{"formula": "reaction SiHOCH(CH2N(CH3)2)(CH3)* → SiOCH(CH2N(CH3)2)(CH3)* + H* on Ni/Si-terminated NiSi(010) (axes b < a < c)", "xc": "harmonic transition-state theory on r2SCAN+rVV10//rev-vdW-DF2", "remark": "the same calculation in rev-vdW-DF2 missed its lab check on barriers; the surface itself rearranges; the barrier may be too low, as DFT didn't follow the whole path", "decadic logarithm of the forward rate coefficient in s⁻¹ at 200 °C": 6.1, "decadic logarithm of the forward rate coefficient in s⁻¹ at 300 °C": 7.4, "decadic logarithm of the forward rate coefficient in s⁻¹ at 400 °C": 8.3, "base-10 logarithm of the per-site reverse rate constant in s⁻¹ at 300 °C and unit coverages": 4.6}
{"formula": "the reaction CH3CCCCH* → CH2CCCCH* + H* on Mo(110)", "xc": "harmonic transition-state theory on RPBE//rev-vdW-DF2", "decadic logarithm of the forward rate coefficient in s⁻¹ at 200 °C": 6.4, "decadic logarithm of the forward rate coefficient in s⁻¹ at 300 °C": 7.6, "decadic logarithm of the forward rate coefficient in s⁻¹ at 400 °C": 8.4, "base-10 logarithm of the per-site reverse rate constant in s⁻¹ at 300 °C and unit coverages": 7.8, "log₁₀ of the surface reaction probability per collision from the gas phase at 300 °C": 0.0}